Simulation summary

With PBEsol+DMFT, we obtain for SnMn2YSi (No. 107) (uniaxial [110] strain of -1%) a theoretical energy band gap of 0.00 eV.
Calculations on SnGa2Rh2 (No. 164) with r²SCAN yield an average DOS within approximately ±0.2 eV of the Fermi level of 0.470 states/eV per atom, a Hill shear modulus of 43.97 GPa, a polycrystalline Young's modulus (Hill) of 119.6 GPa, an elastic stiffness constant C11 of 208.9 GPa, an elastic stiffness constant C12 of 92.09 GPa and an elastic stiffness constant C13 of 107.4 GPa.
Calculations on TiLi2MgS4 (No. 121) with MACE-MPA-0 (machine-learned potential) (remark: without LO-TO splitting) yield an ω_max(Γ) of 406 cm-1.
Calculations on FeRuBa2O6 (No. 225) (uniaxial [111] strain of -0.75%) with v2-sregTM yield a magnetic moment per atom of 0.77 μB/atom.
With PET-OMat-S (machine-learned potential), we obtain for PbCd2HgSe4 (Aem2) a heat of formation of -0.44 eV atom⁻¹.
With HSE, we obtain for ScAuTe2 (No. 122) (using the AgScTe2 cell parameters) an average nearest-neighbor distance of 2.807 angstrom and a mean bond length between the Au site and its 4 nearest neighbours of 2.800 angstrom.
Calculations on Pd8TeSe (No. 5) ((001)-plane biaxial strain: +2%, cell clamped out of plane) with PBEsol+DMFT yield a largest paramagnetic-state d-shell local moment at long times of 0.042 Bohr magnetons, an instantaneous d-shell moment (maximum over sites) of 0.708 Bohr magnetons and a quasiparticle mass renormalisation of 1.087.
Calculations on L12 Ru3Nb (uniaxial [110] strain of -2.4%) with r²SCAN yield a crystallographic density Dx of 11.41 g/cm3, an average nearest-neighbor distance of 2.674 angstrom, a smallest first-neighbour distance of niobium of 2.674 angstrom, a largest Nb–ligand distance in the first coordination shell of 2.744 angstrom and a mean lateral strain ε_lat of 0.736 %.
Calculations on HfCu (No. 221) with r²SCAN (remark: without LO-TO splitting) yield an ω_max(Γ) of 146 cm-1.
Calculations on V2Ta5 (No. 139) with PET-OMAD-S (machine-learned potential) yield a heat of formation of 0.03 eV atom⁻¹.
Calculations on AlCuMg2Se4 (No. 121) with GGA-PBEsol yield a static εr of 8.5.
With TPSSh, we obtain for CuNCO (No. 11) ((001)-plane biaxial strain: +1.5%, cell clamped out of plane) a theoretical energy band gap of 3.99 eV.
Calculations on WRu2Zn (Fm-3m) with MACE-MPA-0 (machine-learned potential) yield a bulk modulus B of 304 GPa.
Calculations on CuPt4Ni4 (No. 139) (ε_biax = +3% in the (110) plane) with r²SCAN yield a theoretical energy band gap of 0.00 eV.
With GGA-PBEsol, we obtain for PtCo2Fe9 (No. 123) a lattice parameter along the a axis of 4.014 angstrom, a cell length c of 8.571 angstrom, a crystallographic density Dx of 9.806 g/cm3 and an average nearest-neighbor distance of 2.444 angstrom.
Calculations on BiAu2Ba4P (No. 47) with PET-OMat-S+D3(BJ) (machine-learned potential) yield a heat of formation of -0.85 eV atom⁻¹.
Calculations on W4SeTe7 (No. 6) with r2SCAN+rVV10 (remark: doubtful) yield a harmonic mean of the directional hole effective masses of 1.250 m0.
Calculations on GaIn2LiI4 (No. 10) with GAM yield a heat of formation of -0.72 eV atom⁻¹.
Calculations on Cu5Fe3 (No. 10) (pressure: 16 GPa) with GGA-PBEsol (remark: doubtful) yield a magnetic moment per atom of 0.00 μB/atom.
Calculations on Al5InAg (No. 123) with HISS+SOC yield a theoretical energy band gap of 0.00 eV.
With GGA-PBEsol, we obtain for ScHf2Ru9 (R-3m) (on the lattice of ScHf2Fe9) an average DOS within approximately ±0.4 eV of the Fermi level of 0.978 states/eV per atom.
Calculations on Na3InCl6 (R3) (at 3 GPa) with DD-r2SCANH yield a theoretical minimum vertical band gap of 7.402 eV.
Calculations on Ti2LaNaO6 (No. 123) ((100)-plane biaxial strain: +2%, cell clamped out of plane) with r²SCAN (remark: doubtful) yield a conduction-band effective mass of 0.69 m0.
Calculations on AgCu7 (No. 187) (ε_biax = -0.75% in the (10-10) plane) with EAM (force field) yield a strain energy per atom of 0.823 meV atom⁻¹ and an average of the two in-plane principal stresses (tension taken as positive) of -1.410 GPa.
Calculations on In2AgAsSe2 (No. 119) with PET-OMat-S (machine-learned potential) yield a bulk modulus B of 45 GPa.
With r2SCAN+D3(BJ), we obtain for Bi2SbAsS6Se2 (No. 1) a theoretical minimum vertical band gap of 1.733 eV.
Calculations on Hf4S2Se5Te (No. 156) with rev-vdW-DF2 yield an average DOS within approximately ±0.4 eV of the Fermi level of 0.187 states/eV per atom.
Calculations on CuRu2Zr3 (No. 123) with GGA-PBEsol yield a volume of 16.9 Å³/atom.
Calculations on AgNiPt4 (No. 123) (alternating spin-up and spin-down (100) planes) with r²SCAN yield a crystallographic density Dx of 17.60 g/cm3 and an average nearest-neighbor distance of 2.677 angstrom.
With HSE, we obtain for FeLiBr2I2 (No. 5) (ε_biax = +1.5% in the (001) plane) a volume of 40.2 Å³/atom.
Calculations on La2BaO4 (No. 63) (uniaxial [100] strain of +1.5%) with GGA-PBEsol yield a volume of 18.0 Å³/atom.
With GGA-PBEsol, we obtain for MgPb2S3 (No. 38) a conduction-band effective mass of 0.21 m0.